Crystal	Space group	System	Method	Result
AcVO4	#64	-	r²SCAN	net magnetic moment μ 0.00 μB per atom
RuTeSe	P213	(100) surface	r²SCAN	IP 5.09 eV
CsMo20Sb8P16	#187	-	PBEsol	theoretical density 6.92 g/cm³; energy above the convex hull of competing phases 26 meV atom⁻¹; electronic DOS g(EF) 0.53 per eV per atom
Zr36Cd18N19	Amm2	neutral N vacancy	r²SCAN	total magnetic moment difference (cell with one vacancy minus perfect cell) 0.00 μB
Os4GeSi7	#9	-	HSE06	calculated lowest direct bandgap 1.24 eV; calculated band gap including spin-orbit coupling 1.07 eV
In6As2Se5S	Pmm2	-	a search for surface states (r²SCAN+rVV10)	calculated total extent of surface states into the band gap 0.00 eV; calculated in-gap extent of occupied surface states above the bulk VBM 0.00 eV; calculated in-gap extent of unoccupied surface states below the bulk CBM 0.00 eV
Ba2Ta7O9S	#129	-	r²SCAN	shear modulus μ 97 GPa; Young's modulus 242 GPa
(110)-oriented Ni2CuAl surface	#225	-	the study of adsorption in HSE06 (starting from r²SCAN's structures)	adsorption energy E_ads of COOH calculated with the HSE06 hybrid functional -1.47 eV; adsorption energy E_ads of HCOO calculated with the HSE06 hybrid functional -1.81 eV; E_ads(COOH) − E_ads(HCOO) (HSE06) 0.34 eV